{"formula": "Y2Cr2Si3", "sg": "C2/m, no. 12", "xc": "DFT (r2SCAN)", "average first-shell bond length around the Si site [Å]": 2.464}